hydroxyl-covered monoclinic ZrO2(-111) with a bridging OH density of 4.5 × 10¹⁴ cm⁻², surface Zr atom (bonded to 6 O, and to N of the adsorbate; 1.2 Å below the adsorbate-free surface's top heavy atom) beside the adsorbed product of the step O-Hf(C5H5)(NMe2)2* + H2O → O-Hf(C5H5)(NMe2)(OH)* + HNMe2 (earlier: HfCp(NMe2)3 binds at O-H and loses NMe2 as HNMe2), adsorbed at an areal density of 0.75/nm² by r2SCAN+rVV10 (remark: the product may have lower forms) => shortest bond length Zr-O 2.07 Å, longest bond length Zr-O 2.24 Å, bond length Zr-N (to the adsorbate) 2.50 Å